Calculated properties

* gaseous Mn(MeCp)(CO)2, name: dicarbonyl(methylcyclopentadienyl)manganese: ωB97M-V//ωB97X-D3(BJ) (remark: a ground state's spin is unsure) Mn 3d share of the orbital emptied by vertical ionization 81 %, C 2p share of the orbital emptied by vertical ionization 11 %, O 2p share of the orbital emptied by vertical ionization 6 %, root-mean-square radius of the orbital emptied by vertical ionization 1.3 Å
* gaseous MnMe(CO)3, name: tricarbonyl(methyl)manganese: ωB97M-V//ωB97X-D3(BJ) (remark: a ground state's spin is unsure) Mn 3d share of the orbital emptied by vertical ionization 78 %, O 2p share of the orbital emptied by vertical ionization 11 %, C 2p share of the orbital emptied by vertical ionization 9 %, root-mean-square radius of the orbital emptied by vertical ionization 1.4 Å
* gaseous Mn(MeCp)(CO), name: carbonyl(methylcyclopentadienyl)manganese: ωB97M-V//ωB97X-D3(BJ) Mn 3d share of the orbital emptied by vertical ionization 46 %, C 2p share of the orbital emptied by vertical ionization 33 %, O 2p share of the orbital emptied by vertical ionization 17 %, share of the orbital emptied by vertical ionization that lies outside the free atoms' occupied shells 4 %, root-mean-square radius of the orbital emptied by vertical ionization 1.6 Å
* gaseous MnCl(CO), name: carbonylchloromanganese: ωB97M-V//ωB97X-D3(BJ) Mn 3d share of the orbital emptied by vertical ionization 43 %, C 2p share of the orbital emptied by vertical ionization 31 %, O 2p share of the orbital emptied by vertical ionization 17 %, share of the orbital emptied by vertical ionization that lies outside the free atoms' occupied shells 5 %, root-mean-square radius of the orbital emptied by vertical ionization 1.6 Å